PBE gives RuFe$_{2}$Ni (P4/mmm) (P = 5 GPa) a volume strain ε$_{V}$ of -4.234 %.

PBE predicts that ordered Hf$_{0.4}$Zr$_{0.6}$O$_{2}$ (R$\bar{3}$m) (P = 7.5 GPa) has a volume strain ε$_{V}$ of -2.869 %.

PBE predicts that high-temperature hexagonal CsCuCl$_{3}$ (P = 1.5 GPa) has a volume strain ε$_{V}$ of -7.946 %.

PBE gives ordered Ga$_{0.4}$Al$_{0.6}$P (I$\bar{4}$m2) (P = 1.5 GPa) a volume strain ε$_{V}$ of -1.776 %.

PBE gives Al$_{2}$NP (P3m1) (P = 5 GPa) a volume strain ε$_{V}$ of -4.076 %.

PBEsol predicts that CuInC$_{2}$O$_{6}$ (R$\bar{3}$) (P = 1.5 GPa) has a volume strain ε$_{V}$ of -1.570 %.

PBE predicts that ScZnTlC$_{2}$ (P$\bar{4}$m2) (P = 10 GPa) has a volume strain ε$_{V}$ of -12.37 %.

PBE+D3(BJ) predicts that MoReS$_{4}$ (R3m) (P = 3 GPa) has a volume strain ε$_{V}$ of -4.860 %.

PBE predicts that CdIn$_{2}$SiO$_{6}$ (P4/mmm) (P = 4 GPa) has a volume strain ε$_{V}$ of -2.844 %.

PBE gives T′-Pr2CuO4 (I4/mmm) (at 7.5 GPa) a volume strain ε$_{V}$ of -4.945 %.

PBE predicts that CoRh (P4/mmm) (at 12 GPa) has a volume strain ε$_{V}$ of -4.655 %.

PBEsol gives anti-ThCr2Si2-type Er2BiO2 (I4/mmm) (at 4 GPa) a volume strain ε$_{V}$ of -5.524 %.

r2SCAN gives Pb4C3Ge (P-4m2) (at 6 GPa) a volume strain ε$_{V}$ of -6.898 %.

rev-vdW-DF2 predicts that In$_{2}$Al$_{4}$N$_{5}$Sb (P3m1) (P = 1 GPa) has a volume strain ε$_{V}$ of -1.153 %.

PBE+D3(BJ) gives Ga3NSe3 (P-62m) (at 4.5 GPa) a volume strain ε$_{V}$ of -20.48 %.

r2SCAN predicts that TiWCN (R3m) (P = 12 GPa) has a volume strain ε$_{V}$ of -3.465 %.